Calculated properties

| Formula | Symmetry | System | Functional | Remark | Result |
|---|---|---|---|---|---|
| MgO | - | Li–N complex (Li_Mg–N_O), charge +3, spin 1/2, about Cs symmetry, nucleus: O with 1 N at 1.36 Å and 4 Mg at 2.13 to 2.41 Å, 1.36 Å from the atom with the most spin, mean of 2 alike | PBEsol on HSE06 geometries | - | ¹⁷O A_iso -8.51 MHz; anisotropic part b of the ¹⁷O hyperfine interaction (A∥ = a_iso + 2b) -29.2 MHz; quadrupolar coupling constant χ of oxygen-17 -11.7 MHz; spin density integrated over the atom's Voronoi cell 0.166 electrons |
| amorphous Co50W50 | - | melt-quenched, begun with parallel moments | DFT-PBEsol | a learned potential made the glass | mass-to-volume ratio m/V 15.6 g/cm³ |
| interstitial hydrogen in amorphous indium tantalum oxide (In:Ta = 5:1) | - | q = -1, O–H group with O–In = 2.12, 2.14 Å and H···O = 1.53 Å to the next O | DFT-r2SCAN | a learned potential made the glass; this method's wavenumbers just missed their lab check | harmonic ν(O-H) 2686 cm⁻¹; O–H bond distance 1.015 angstrom; net atomic charge of H from Bader analysis 0.62 e |
| clean GaAs (110) | - | reaction AsH2C(CH3)3(g) → AsHC(CH3)3* + H* (dissociative adsorption; AsHC(CH3)3 goes to the Ga atom and H to the As atom) at two bonded surface atoms (bare Ga and bare As), slab model with a 1.35 nm² lateral cell | transition-state theory on ωB97M-V//r2SCAN+rVV10 | r2SCAN+rVV10 missed its lab check on barriers | base-10 logarithm of the rate constant (s⁻¹) at 400 °C, with the adsorbed state as the initial state 1.8; base-10 logarithm of the rate constant (s⁻¹) at 550 °C, with the adsorbed state as the initial state 3.8; base-10 logarithm of the rate constant (s⁻¹) at 700 °C, with the adsorbed state as the initial state 5.3 |
| gas-phase formation of MoCl2I2 and HCl from MoCl3I and HI by protonolysis | - | - | ωB97X-D3(BJ) | - | triplet-path activation entropy from the free reactants (298 K, 1 bar) -152.8 J/(mol K); zero-point energy contribution to the activation enthalpy relative to the separated reactants on the triplet pathway 3.7 kJ mol⁻¹ |
| the gas-phase protolysis SiBr4 + (CH3)3CNH2 → SiBr3NHC(CH3)3 + HBr | - | - | r2SCAN-D4//ωB97X-D3(BJ) | the same calculation in ωB97M-V missed its lab check on activation energies | ΔH‡ (298 K, singlet path, vs. separated reactants) 34.8 kJ mol⁻¹ |
| α-cristobalite SiO2(101) with 4.9 single silanols per nm² | - | band of the Si-O stretch of OH bonded to Si (mixed with the bend of OH bonded to Si; motion of the slab's own bonds; 5 modes per cell) at the reacting site before the step O-SiMe3* + ZrCl4 → O-ZrCl3* + SiMe3Cl (earlier: SiMe3(NMe2) binds at O-H and loses NMe2 as HNMe2), 1.6 nm² cell | rev-vdW-DF2 | - | average interatomic distance in the bonds that stretch 1.644 angstrom |
| amorphous In-Zn-O with In:Zn = 1:5 | - | In atom (bonded to 5 O; 3.35 Å from the defect) at an O vacancy holding one H (charge +1; as H on metal; the missing O was bonded to 4 Zn; nearest metals Zn at 1.9 Å, Zn at 2.0 Å, Zn at 2.2 Å, Zn at 2.3 Å and Zn at 2.7 Å) | HSE06 on r2SCAN geometries | such values missed their lab check, which had only other elements; a learned potential made the glass | quadrupole coupling constant C_Q of ¹¹⁵In -168 MHz |
| amorphous oxide with a metal composition of In:Ga:Zn = 3:2:1 | - | O atom (bonded to 2 In and 1 Zn; 3.87 Å from the defect) at interstitial H (charge -1; as H on metal; nearest metals Zn at 1.8 Å, In at 1.9 Å, Ga at 2.6 Å, Ga at 3.0 Å and In at 3.0 Å) | DFT-r2SCAN | not checked against measurements; a learned potential made the glass; usually not the lowest form at this charge; without the cell's charged background, about 0.2 eV higher per unit of positive charge; with the core hole its sign may differ | initial-state contribution to the O 1s binding energy shift from the average over O atoms in the defect-free film -0.33 eV; initial-state contribution to the O 1s binding energy shift, referenced to the same atom with no defect present -0.14 eV |
| TiO2 | I4_1/amd, #141 | anatase, tension in the [110] direction, remaining stresses allowed to relax | DFT-r2SCAN | past the first instability in r2SCAN | elastic strain energy per atom under a tensile strain of 37.5% 678.0 meV/atom; elastic strain energy per atom under a tensile strain of 40% 747.8 meV/atom; elastic strain energy per atom under a tensile strain of 42.5% 817.7 meV/atom; elastic strain energy per atom under a tensile strain of 45% 887.3 meV/atom; elastic strain energy per atom under a tensile strain of 47.5% 956.3 meV/atom; elastic strain energy per atom under a tensile strain of 50% 1024.3 meV/atom |
| V_O + F near the Al2O3/In0.5Ga0.5As(001) interface with cation termination | - | 0.1 Å into the In0.5Ga0.5As from interface 1, its upper cation-terminated (001) face against Al2O3 | HISS | one site in one model; one charge is only metastable; includes a wider rearrangement of the stack; the same calculation in HSE06 missed its lab check | E(+1/0) − EV, with EV of In0.5Ga0.5As 1.43 eV; E(+1/-1) − EV, with EV of In0.5Ga0.5As 1.24 eV; E(0/-1) − EV, with EV of In0.5Ga0.5As 1.04 eV |
| wurtzite-phase Al0.67Sc0.33N(0001) layer between two platinum (111) contacts held at the same potential | - | 8 cation planes thick, ordered alloy with zigzag chains of the rarer cation, fcc Pt strained to fit the film, abrupt single-domain model, with Al in place of the metal of the electrode's first plane at its top interface | TASK on r2SCAN+rVV10 geometries | not checked against measurements; an electrode reconstructed; such voltages were far off in lab checks, mostly with the wrong sign | built-in potential difference at zero D field (electron SBH, top minus bottom) -0.27 V |
| cubic diamond (C) | - | N–Sn complex (N_C–Sn_C), charge 0, spin 1/2, about Cs symmetry, nucleus: C with 4 C at 1.53 to 1.54 Å, 3.72 Å from the atom with the most spin, mean of 2 alike | DD-PBE0 on HSE06 geometries | - | ¹³C isotropic hyperfine parameter a_iso 13.5 MHz; anisotropic ¹³C HFC A_aniso (A∥ = A_iso + 2A_aniso) 1.25 MHz; spin density integrated over the atom's Voronoi cell 0.010 electrons |
| an O vacancy with added S near the interface of amorphous SiO2 on amorphous InGaZnO4 | - | 3.3 Å into the amorphous InGaZnO4 from interface 1 | DFT-r2SCAN | one site in one model; includes a wider rearrangement of the stack; a lower structure may be missing; not checked against measurements | binding energy of S relative to a free S atom (positive if bound), charge state +2 before and after binding 1.66 eV |
| monoclinic ZrO2 | P21/c | Ca on Zr's site next to Ta on Zr's site, charge -2, spin 1/2, about C1 symmetry, nucleus: Zr with 7 O at 1.98 to 2.34 Å, 3.9 Å from the atom with the most spin | DFT-HSE06 | - | spin density integrated over the atom's Voronoi cell 0.033 electrons; l = 0 projected spin population in the atom's PAW sphere 0.002 electrons; Nd↑ − Nd↓ in the atom's PAW sphere 0.026 electrons |
| HfZrO4 | Pc | Mn on Hf's site, polar orthorhombic phase, Hf and Zr in alternate (001) planes, charge -1, spin 2, about C1 symmetry, nucleus: O with 1 Mn at 1.93 Å, 1 Hf at 2.14 Å and 1 Zr at 2.19 Å, 1.93 Å from the atom with the most spin | DFT-HSE06 | - | local p-channel spin population (PAW-sphere projection) -0.016 electrons |